DFT results

r2SCAN with HSE06 band edges run on InAlP2 (P-4m2), interstitial Mg, in the growth that favours it most, with chemical potentials relative to the elements of -0.87 eV for Mg (remark: a lower state may be missing; not checked against measurements) finished: formation energy in the +2 charge state with the Fermi level at the valence band maximum = -0.39 eV, formation energy ΔEf with the Fermi level at the center of the bandgap = 1.88 eV
r2SCAN with HSE06 band edges run on TiZrPb2O6 (R3m), Pt atom occupying a Ti lattice site (PtTi), under the most favourable growth conditions for the dopant, Δμ_Pt = -0.12 eV and Δμ_Ti = -8.05 eV relative to the elemental phases (remark: not checked against measurements) finished: formation energy in the +2 charge state with the Fermi level at the valence band maximum = -0.51 eV, formation energy in the 0 charge state with the Fermi level at the valence band maximum = 0.46 eV, formation energy in the -1 charge state with the Fermi level at the valence band maximum = 3.38 eV, formation energy in the -2 charge state with the Fermi level at the valence band maximum = 5.93 eV, formation energy ΔEf with the Fermi level at the center of the bandgap = 0.46 eV
r2SCAN with HSE06 band edges run on α-NbO2, Li interstitial (Li_i), under the most favourable growth conditions for the dopant, Δμ_Li = -2.06 eV relative to the elemental phase (remark: a lower state may be missing; not checked against measurements) finished: formation energy in the +1 charge state with the Fermi level at the valence band maximum = 0.16 eV, formation energy ΔEf with the Fermi level at the center of the bandgap = 0.91 eV
r2SCAN with HSE06 band edges run on HfO2 (P42/nmc), Al on Hf's site, in the growth that favours it most, with chemical potentials relative to the elements of -6.62 eV for Al and -9.07 eV for Hf (remark: not checked against measurements) finished: formation energy in the +1 charge state with the Fermi level at the valence band maximum = 0.57 eV